TiNbGe4 [No. 22] by PBE => formation enthalpy -0.4 eV atom⁻¹
W6Cr7 [No. 166], (10-11) surface plane, 4.1 Å film by PBE (remark: doubtful) => work function φ 4.3 eV
yavapaiite-type BaGeP2O8, Cl at the O position (Cl(O)) (4-fold site), 1 in 24 by PBEsol => theoretical widest DOS gap near the Fermi level EF 2.373 eV, theoretical highest occupied to lowest unoccupied eigenvalue gap 0.000 eV
In4PAs3 [R3m], neutral In vacancy (site 4 of 4), 32-atom cell by PBE => average nearest-neighbor outward relaxation at the defect site -0.230 Å, largest host-atom relaxation distance 0.247 Å
TiTaAl4 [No. 38], (010) surface plane, 5.9 Å film by PBE => work function φ 4.3 eV
WGe2 [No. 139], (110) surface plane, 7.0 Å film by PBE (remark: doubtful: it includes the strain energy of another functional's geometry) => surface energy per unit area 1.6 J/m²
MoReSn2S8 [No. 156], neutral S-on-Sn antisite (S(Sn)) (site 2 of 2), 36-atom cell, from the pure elements by LDA (remark: doubtful: it includes the strain energy of another functional's geometry) => E_f 1.1 eV
Sn2TiSiO8 [No. 71] by HSE06 (remark: doubtful: it includes the strain energy of another functional's geometry) => mixing enthalpy with respect to Cmmm SnSiO4 and Cmmm SnTiO4 17.57 meV/atom
LaYO3 [P3m1], Zr substituting for Y, 1 in 6 by HSE06@PBE => theoretical widest DOS gap near the Fermi level EF 4.225 eV, theoretical highest occupied to lowest unoccupied eigenvalue gap 0.883 eV, total magnetic moment per cell 1 Bohr magnetons, largest local spin magnetic moment μ_spin 0.152 Bohr magnetons
thortveitite (Sc2Si2O7) [No. 12], Sb at the Si position (Sb(Si)), 1 in 6 by PBE (remark: doubtful) => ΔE_sub 6.7 eV
ZrTi2 [P6/mmm], Y substituting for Zr, 16.7% Y by PBE => D(E) averaged from about 0.4 eV below to about 0.4 eV above EF 1.101 states/eV per atom
Co2Cu [No. 10], (001) surface plane, 6.2 Å film by PBE => work function φ 4.8 eV
zinc-blende SnC, (110) surface plane, 9.0 Å film, hydrogen-capped by HSE06@PBE => theoretical Eg 2.5 eV
α-ZnP2 [No. 96], (001) surface plane, 4.6 Å film by PBE => EA 3.4 eV
C15 Laves phase BaPd2 [Fd-3m] by r2SCAN => a-axis lattice constant 8.018 Å [measured: a = 7.953 Å (C15 Cu2Mg type)]
Ge, (111) surface plane, 6.5 Å film, hydrogen-capped by r2SCAN (remark: doubtful: it includes the strain energy of another functional's geometry) => surface energy referenced to the bulk and molecular H2 0.306 J/m²
Ba3CaZn2N4 [No. 38] by LDA => volume per atom 20 Å³/atom
ZrMo2 [No. 141], Nb at the Zr position (Nb(Zr)), under -0.8% of biaxial strain in the (001) plane, 1 in 8 by r2SCAN => ΔE_sub 0.5 eV
Bi2Sb2Se3TeS2 [No. 6] by r²SCAN+D3(BJ) (remark: doubtful: it includes the strain energy of another functional's geometry) => mixing enthalpy with respect to Pm Bi2Sb2Se3Te3 and Pm Bi2Sb2Se3S3 0.742 meV/atom
In3Ga2P4As [R3m], Si substituting for P (site 4 of 4), 25% Si by PBEsol => theoretical highest occupied to lowest unoccupied eigenvalue gap 0.000 eV
Ga4Te3S [P3m1], P substituting for S, 1 in 4 by PBE+D4 (remark: doubtful) => total magnetic moment per cell 0.359 Bohr magnetons, largest local spin magnetic moment μ_spin 0.080 Bohr magnetons
cubic Na3SbSe4, (001) surface plane, 14.8 Å film by PBEsol => EA 4.5 eV
TaMo2 [No. 69], (100) surface plane, 7.9 Å film by PBEsol => mean nearest-neighbor separation 2.631 Å, slab thickness d between the centres of the outermost atoms 6.249 Å, shortest interatomic distance 2.573 Å
LaCuOS [No. 129], (100) surface plane, 6.0 Å film by PBE => EA 2.8 eV